First-principles data

Hf₂MnCo₂ (space group Immm) by DFT-r2SCAN → DOS at the Fermi level 0.67 per eV per atom
ScTiCu₄Zn₂ (space group P4/mmm) by DFT-r2SCAN → ΔE_f -0.23 eV per atom
Y3Mg3Rh2Ag (space group P-62m) by DFT-r2SCAN → wavelength of the dip in R(λ) 410 nm, R at the reflectance dip 55 %
PtRuO₄ (space group P2₁/c) by DFT-r2SCAN → ⟨q_Bader⟩(Pt) 1.73 e, ⟨q_Bader⟩(Ru) 1.91 e, ⟨q_Bader⟩(O) -0.91 e